* Ba2Ca2BiSbO (I4mm, no. 107), T/K = 300: r²SCAN+rVV10 median vg of heat-carrying phonons along the κ_max direction 1.9 km/s, κ-weighted median phonon lifetime for transport along the most conductive direction 15 ps
* Cu2HgO4 (I41/a, no. 88): r²SCAN + SOC (remark: The undoped crystal's own electrons and holes change the coefficient by 10 μV/K or more up to 10²⁰ per cm³ at 600 K and up to 10²¹ at 900 K, and the second set's often at heavier doping and lower temperature too. Those values, of which some even have their sign reversed, hang on the gap, and on giving electrons and holes the same relaxation time. r2SCAN usually makes a gap too narrow. HSE06 gives these bands a gap of 1.58 eV) a-axis Seebeck coefficient αa (undoped, T = 300 K) -560 μV K⁻¹, a-axis Seebeck coefficient αa (undoped, T = 600 K) -358 μV K⁻¹, a-axis Seebeck coefficient αa (undoped, T = 900 K) -270 μV K⁻¹, c-axis Seebeck coefficient αc (undoped, T = 300 K) -30 μV K⁻¹, c-axis Seebeck coefficient αc (undoped, T = 600 K) -60 μV K⁻¹, c-axis Seebeck coefficient αc (undoped, T = 900 K) -82 μV K⁻¹
* BaLaCuSeS2 (Cmcm, no. 63): r²SCAN and r²SCAN+rVV10 ε(0) 14
* calcio-olivine (Ca2SiO4), electrons: r²SCAN + SOC thermoelectric power at 900 K and a carrier density of 1e+18 cm⁻³ -570 μV K⁻¹, thermoelectric power at 900 K and a carrier density of 1e+19 cm⁻³ -373 μV K⁻¹, thermoelectric power at 900 K and a carrier density of 1e+20 cm⁻³ -187 μV K⁻¹
* skutterudite NdOs4Sb12: r2SCAN bulk modulus B 110 GPa
* SrPtTeO6 (P312, no. 149), T/K = 300: r2SCAN upper cut-off frequency enclosing 50% of the integrated spectral thermal conductivity κ(ω) for 100 nm grains 81 cm^-1, upper cut-off frequency enclosing 90% of the integrated spectral thermal conductivity κ(ω) for 100 nm grains 209 cm^-1
* CdGaSbSe (R3m), at 600 K: r²SCAN+rVV10 κL,a 3.9 W m-1 K-1, κL,b 3.9 W m-1 K-1, lattice thermal conductivity κl in the c direction 3.4 W m-1 K-1
* YMoN3 (P21/m), electrons: r²SCAN + SOC thermoelectric power at 900 K and a carrier density of 1e+18 cm⁻³ -655 μV K⁻¹, thermoelectric power at 900 K and a carrier density of 1e+19 cm⁻³ -458 μV K⁻¹, thermoelectric power at 900 K and a carrier density of 1e+20 cm⁻³ -266 μV K⁻¹, thermoelectric power at 900 K and a carrier density of 1e+21 cm⁻³ -112 μV K⁻¹
* Bi2Te2S (P21/m, no. 11), holes: r²SCAN + SOC (remark: The undoped crystal's own electrons and holes change the coefficient by 10 μV/K or more up to 10¹⁹ per cm³ at 300 K, up to 10²⁰ at 600 K and up to 10²¹ at 900 K, and the second set's often at heavier doping and lower temperature too. Those values, of which some even have their sign reversed, hang on the gap, and on giving electrons and holes the same relaxation time. r2SCAN usually makes a gap too narrow. HSE06 gives these bands a gap of 0.18 eV) thermoelectric power at 300 K and a carrier density of 1e+18 cm⁻³ -160 μV K⁻¹, thermoelectric power at 300 K and a carrier density of 1e+19 cm⁻³ 51 μV K⁻¹, thermoelectric power at 300 K and a carrier density of 1e+20 cm⁻³ 236 μV K⁻¹, thermoelectric power at 300 K and a carrier density of 1e+21 cm⁻³ 62 μV K⁻¹
* Cu2O (Pn-3m): r2SCAN directionally averaged linear thermal expansion coefficient αL at 1000 K 1.3 ppm/K, directionally averaged linear thermal expansion coefficient αL at 1300 K 1.4 ppm/K
* tetragonal CsHF2: r2SCAN hull distance 0.0 meV atom⁻¹, cohesive energy 3.61 eV per atom, volumetric mass density 3.91 g cm⁻³ [experiment: density 3.86 g/cm³]
* Hf2FePtBi2 (I-42d), at 300 K: r2SCAN force from third-order IFCs as % of that from second-order IFCs at classical thermal displacements 13, four-phonon scattering as a percentage of all scattering of heat-carrying phonons 3, percentage of κ_lat carried by phonon coherences 3
* GaRhS3 (Pnma): r2SCAN (remark: without LO-TO splitting) highest optical phonon frequency at Γ 416 cm^-1
* RbPt2Se3 (R-3m, no. 166): r²SCAN+rVV10 (remark: without LO-TO splitting) highest optical phonon frequency at Γ 228 cm^-1
* SrCaZnP2 (Cmc21), holes: r²SCAN + SOC (remark: The undoped crystal's own electrons and holes change the coefficient by 10 μV/K or more up to 10¹⁸ per cm³ at 600 K and up to 10¹⁹ at 900 K, and the second set's often at heavier doping and lower temperature too. Those values hang on the gap, and on giving electrons and holes the same relaxation time. r2SCAN usually makes a gap too narrow. HSE06 gives these bands a gap of 0.99 eV) thermoelectric power at 900 K and a carrier density of 1e+18 cm⁻³ 105 μV K⁻¹, thermoelectric power at 900 K and a carrier density of 1e+19 cm⁻³ 349 μV K⁻¹, thermoelectric power at 900 K and a carrier density of 1e+20 cm⁻³ 208 μV K⁻¹, thermoelectric power at 900 K and a carrier density of 1e+21 cm⁻³ 82 μV K⁻¹
* SrAg2SiSe4 (I222, no. 23), electrons: HSE06 + SOC maximum power factor divided by relaxation time at 300 K 2.0 ×10¹⁰ W/(m K² s), maximum power factor divided by relaxation time at 600 K 9.4 ×10¹⁰ W/(m K² s), maximum power factor divided by relaxation time at 900 K 21 ×10¹⁰ W/(m K² s)
* huntite-type TmAl3(BO3)4: r2SCAN maximum longitudinal piezoelectric stress coefficient 0.90 C m⁻², maximum longitudinal piezoelectric coefficient d33* 5.0 pC/N, maximum shear piezoelectric charge constant 11.4 pC/N, hydrostatic charge coefficient dh (absolute value) 0.0 pC/N, maximum longitudinal piezoelectric voltage coefficient 51.8 mV m/N, square of the maximum thickness-mode electromechanical coupling factor 2.1 %
* MgZr4O9 (C2/m, no. 12), T/K = 300: r2SCAN force from third-order IFCs as % of that from second-order IFCs at classical thermal displacements 13, four-phonon scattering as a percentage of all scattering of heat-carrying phonons 5, percentage of κ_lat carried by phonon coherences 12
* SrRu2O6 (P-31m, no. 162): r2SCAN mean Sr on-site force constant 87 N/m, mean Ru on-site force constant 537 N/m, mean O on-site force constant 204 N/m
* Hf2TiPt4Sb4 (I-42m): r2SCAN (remark: signs depend on the cell's orientation) e14 coefficient -0.08 C m⁻², e36 coefficient -0.02 C m⁻²
* La2SnO5 (Pbam, no. 55): r2SCAN (remark: without LO-TO splitting) highest optical phonon frequency at Γ 594 cm^-1
* LiSr3As2H (Pnma, no. 62), T/K = 300: r2SCAN upper cut-off frequency enclosing 50% of the integrated spectral thermal conductivity κ(ω) for 100 nm grains 61 cm^-1, upper cut-off frequency enclosing 90% of the integrated spectral thermal conductivity κ(ω) for 100 nm grains 119 cm^-1
* WMoTe4 (P-6m2, no. 187), T/K = 600: r²SCAN+rVV10 upper cut-off frequency enclosing 50% of the integrated spectral thermal conductivity κ(ω) for 100 nm grains 59 cm^-1, upper cut-off frequency enclosing 90% of the integrated spectral thermal conductivity κ(ω) for 100 nm grains 96 cm^-1
* Rb2LuScS4 (P-3m1): r²SCAN+rVV10 lattice vibrational free energy at 50 K 32 meV atom⁻¹, lattice vibrational free energy at 100 K 28 meV atom⁻¹, lattice vibrational free energy at 200 K 9 meV atom⁻¹, lattice vibrational free energy at 298 K -20 meV atom⁻¹, lattice vibrational free energy at 600 K -154 meV atom⁻¹, lattice vibrational free energy at 1000 K -390 meV atom⁻¹
* Zn4P6N12S (I-43m, no. 217), holes: HSE06 + SOC thermoelectric power at 900 K and a carrier density of 1e+18 cm⁻³ 839 μV K⁻¹, thermoelectric power at 900 K and a carrier density of 1e+19 cm⁻³ 640 μV K⁻¹, thermoelectric power at 900 K and a carrier density of 1e+20 cm⁻³ 442 μV K⁻¹, thermoelectric power at 900 K and a carrier density of 1e+21 cm⁻³ 244 μV K⁻¹
* olivine NiPO4, T/K = 300: r²SCAN+U κL,a 6.5 W m-1 K-1, κL,b 7.7 W m-1 K-1, lattice thermal conductivity κl in the c direction 7.7 W m-1 K-1
* beta-NiUO4: r²SCAN+U formation energy from the elements -2.5 eV per atom
* RbFeS2 (Immm, no. 71): r²SCAN+rVV10 (remark: has imaginary modes; without LO-TO splitting) highest optical phonon frequency at Γ 398 cm^-1
* Ca2CoSbO6 (P21/c, no. 14): r²SCAN+U and HSE06 ε_inf 4.55, ε_ion 15.3, optical index n 2.13, birefringence 0.085, below-bandgap Fresnel reflectance 0.131, optical polarizability 15.0 Å³ per formula unit
* SrPd5Ge2 (Immm, no. 71): r2SCAN root mean square electron velocity on the Fermi surface 0.54 ×10⁶ m/s, ħω_ln 11 meV, α²F(ω)/ω-weighted RMS phonon energy 14 meV, λ⟨ω²⟩ 74 meV², phonon energy at which the cumulative electron-phonon coupling λ(ω) reaches half its total 9.9 meV, ħω_max 31 meV
* Zn2BeO3 (Imm2): r2SCAN mean phonon frequency ⟨ω⟩ for Zn atoms 193 cm^-1, mean phonon frequency ⟨ω⟩ for Be atoms 603 cm^-1, mean phonon frequency ⟨ω⟩ for O atoms 485 cm^-1
* B2 YMg (Pm-3m): r2SCAN phonon energy at which the cumulative resistivity at 77 K reaches 50% of its total 11 meV